r2SCAN meta-GGA run on PdGe64 (R-3m), interstitial I finished: volume that one added I atom takes up = 46.1 Å³, change of the cell's net moment with one I atom added = 0.00 μB